Calculated properties

PBE predicts that a neutral Sb vacancy (next to 4 In) in In4Al2As3Sb3 in P1 (24-atom cell, from the pure elements) (remark: doubtful: it includes the strain energy of another functional's geometry) has an E_form of 1.18 eV. PBEsol gives SrBiSbO6 in P312 a bulk modulus B0 of 87 GPa. LDA gives a film with its surfaces parallel to the (110) planes of Nb (~9 Å thick, outermost Nb replaced by Ag) an electronic DOS in a window of about ±0.2 eV centered on the Fermi energy of 1.029 states/eV per atom. HSE06 gives Cd3ZnTeSe3 in R3m (remark: doubtful: it includes the strain energy of another functional's geometry) an enthalpy of mixing ΔH_mix from the P-43m end members Cd3ZnSe4 and Cd3ZnTe4 of 12.85 meV/atom.